Simulation summary

Within PBEsol, quasi-harmonic to first order, orthorhombic SnGaPd4Ba2 (#25) is found to have an α_L (directional mean, 300 K, PBEsol) of 12.6 ppm/°C, an average α_L (PBEsol, 300–1000 K) of 12.9 ppm/°C, a thermodynamic Gruneisen parameter γ_th from PBEsol at room temperature of 1.19 and an isochoric thermal pressure coefficient at room temperature calculated with the PBEsol functional of 2.02 MPa/K. tetragonal Ba2ClF3 (#129) was studied in PBEsol, quasi-harmonic to first order, where its α_L (directional mean, 300 K, PBEsol) equals 21.2 ppm/°C, its thermodynamic Gruneisen parameter γ_th from PBEsol at room temperature equals 1.79, its coefficient of linear thermal expansion parallel to the a axis at room temperature calculated with PBEsol equals 22.0 ppm/°C, its PBEsol linear thermal expansion coefficient along the b axis at room temperature equals 22.0 ppm/°C and its axial thermal expansivity in the c direction at room temperature from DFT-PBEsol equals 19.8 ppm/°C. Within PBEsol, quasi-harmonic to first order, PtCu3Zn4 (I4/mmm) is found to have an α_L (directional mean, 300 K, PBEsol) of 16.2 ppm/°C, a thermodynamic Gruneisen parameter γ_th from PBEsol at room temperature of 2.27, a coefficient of linear thermal expansion parallel to the a axis at room temperature calculated with PBEsol of 44.6 ppm/°C, a PBEsol linear thermal expansion coefficient along the b axis at room temperature of 44.6 ppm/°C and an axial thermal expansivity in the c direction at room temperature from DFT-PBEsol of -40.5 ppm/°C. tetragonal ZnBaPF (#129) was studied in PBEsol, quasi-harmonic to first order, where its α_L (directional mean, 300 K, PBEsol) equals 16.1 ppm/°C, its average α_L (PBEsol, 300–1000 K) equals 16.9 ppm/°C, its thermodynamic Gruneisen parameter γ_th from PBEsol at room temperature equals 1.46, its coefficient of linear thermal expansion parallel to the a axis at room temperature calculated with PBEsol equals 17.2 ppm/°C, its PBEsol linear thermal expansion coefficient along the b axis at room temperature equals 17.2 ppm/°C and its axial thermal expansivity in the c direction at room temperature from DFT-PBEsol equals 14.0 ppm/°C. Within PBEsol, quasi-harmonic to first order, monoclinic LuRbF4 (#11) is found to have an α_L (directional mean, 300 K, PBEsol) of 21.2 ppm/°C, a thermodynamic Gruneisen parameter γ_th from PBEsol at room temperature of 1.62 and an isochoric thermal pressure coefficient at room temperature calculated with the PBEsol functional of 4.17 MPa/K. monoclinic SnCs3F5 (#6) was studied in PBEsol, quasi-harmonic to first order, where its α_L (directional mean, 300 K, PBEsol) equals 46.9 ppm/°C, its thermodynamic Gruneisen parameter γ_th from PBEsol at room temperature equals 1.32 and its isochoric thermal pressure coefficient at room temperature calculated with the PBEsol functional equals 2.08 MPa/K. cubic Ni16Sc6Si7 (#225) was studied in PBEsol, quasi-harmonic to first order, where its α_L (directional mean, 300 K, PBEsol) equals 10.5 ppm/°C, its average α_L (PBEsol, 300–1000 K) equals 11.5 ppm/°C, its thermodynamic Gruneisen parameter γ_th from PBEsol at room temperature equals 1.78 and its isochoric thermal pressure coefficient at room temperature calculated with the PBEsol functional equals 5.39 MPa/K. PbLu2Se4 (Cmc21) was studied in PBEsol, quasi-harmonic to first order, where its α_L (directional mean, 300 K, PBEsol) equals 11.8 ppm/°C, its average α_L (PBEsol, 300–1000 K) equals 12.0 ppm/°C, its thermodynamic Gruneisen parameter γ_th from PBEsol at room temperature equals 1.23 and its isochoric thermal pressure coefficient at room temperature calculated with the PBEsol functional equals 1.91 MPa/K. Within PBEsol, quasi-harmonic to first order, ThPtGe (P63mc) is found to have an α_L (directional mean, 300 K, PBEsol) of 9.0 ppm/°C, an average α_L (PBEsol, 300–1000 K) of 9.4 ppm/°C, a thermodynamic Gruneisen parameter γ_th from PBEsol at room temperature of 1.86 and an isochoric thermal pressure coefficient at room temperature calculated with the PBEsol functional of 3.54 MPa/K. monoclinic ThLu2S4 (#10) was studied in PBEsol, quasi-harmonic to first order, where its α_L (directional mean, 300 K, PBEsol) equals 8.2 ppm/°C, its average α_L (PBEsol, 300–1000 K) equals 8.9 ppm/°C and its thermodynamic Gruneisen parameter γ_th from PBEsol at room temperature equals 1.13. triclinic ZrNa2Ge2O7 (#2) was studied in PBEsol, quasi-harmonic to first order, where its α_L (directional mean, 300 K, PBEsol) equals 9.9 ppm/°C, its average α_L (PBEsol, 300–1000 K) equals 11.4 ppm/°C and its thermodynamic Gruneisen parameter γ_th from PBEsol at room temperature equals 0.90. rhombohedral OsPa2As (#166) was studied in PBEsol, quasi-harmonic to first order, where its α_L (directional mean, 300 K, PBEsol) equals 6.5 ppm/°C, its average α_L (PBEsol, 300–1000 K) equals 7.0 ppm/°C and its thermodynamic Gruneisen parameter γ_th from PBEsol at room temperature equals 1.41.